At the revPBE level, ordered Sn0.5Si0.5C (No. 186) (+1.5% shear strain between [1-100] and [0001]) shows a hole mass (harmonic mean over directions) of 0.520 m_e. At the r2SCAN meta-GGA level, WMo3N4 (P-6m2) shows a density of states at the Fermi level of 0.310 states/eV per atom. At the SevenNet-0 (machine-learned potential) level, Nb2Mo2CN3 (No. 10) (+2% uniaxial strain along [010], other dimensions held) shows an energy relative to the unstrained cell of 3.694 meV/atom and a uniaxial stress, positive in tension of 5.503 GPa. According to revPBE, Ga3AsBi2 (No. 156) (on the lattice of Ga3AsSb2) has a density of states within about 0.2 eV of the Fermi level of 0.097 states/eV per atom. According to DFT (PBEsol), KCaCO3F (No. 187) has a lowest optical phonon at the zone centre (negative if imaginary) of 109.7 cm⁻¹, a mean electronic relative permittivity of 2.461, a long-wavelength refractive index (mean over directions) of 1.569 and a birefringence (extraordinary less ordinary index) of -0.131. According to DFT (PBE), V2IrNiSi2 (No. 160) has a magnetic moment of 0.16 μB/atom. According to DFT (PBEsol), Ag5CdSn2 (No. 25) (-1% uniaxial strain along [100]) has a volume of 18.7 Å³/atom. At the DFT (PBEsol) level, Sr2ZrSnO6 (No. 225) (on the lattice of Ba2ZrSnO6) shows a mean distance to the nearest neighbour of 2.243 Å and a mean distance from the Sr site to its 12 nearest neighbours of 2.935 Å. According to SevenNet-0+D3(BJ) (machine-learned potential), ScCu2InO4 (No. 12) has a volume of 13.4 Å³/atom. According to DFT (PBEsol), LaAgTa2O7 (I-4m2) (-1% uniaxial strain along [110]) has a volume of 14.5 Å³/atom. At the DFT (PBEsol) level, BaMnO3 (P63cm) (+1% uniaxial strain along [0001]) shows a mean transverse strain of -0.068 %. According to CHGNet 0.3.0 (machine-learned potential), NiMgTi2O6 (No. 146) has an elastic constant C44 of 52.82 GPa, a Poisson's ratio (Hill average) of 0.323, a longitudinal speed of sound in a polycrystal of 7.106 km/s, a transverse speed of sound in a polycrystal of 3.637 km/s and an elastic Debye temperature of 555.0 K. At the r2SCAN meta-GGA level, a sheet of HfTiMoS6 shows a magnetic moment of 0.22 μB/atom. At the PET-OMAD-S+D3(BJ) (machine-learned potential) level, B6AlSb7 (No. 8) (+1.2% uniaxial strain along [100]) shows a volume of 18.7 Å³/atom. According to PET-OMat-S (machine-learned potential), NiSc2O4 (No. 139) has a lowest optical phonon at the zone centre (negative if imaginary) of -203.9 cm⁻¹. At the DFT (PBE) level, Li6MnCl8 (Fm-3m) shows a bulk modulus of 28 GPa.